Computed values

* Rb3Na6SbAs2O12 (space group I222, #23): r2SCAN energy of mixing from RbNa2SbO4 and RbNa2AsO4 in the I-42m structure 3.386 meV/atom